Simulation summary

DFT-PBEsol gives half-Heusler ScAuSn (F-43m) a ΔE relative to P$\bar{6}$2m of -149.9 meV atom⁻¹.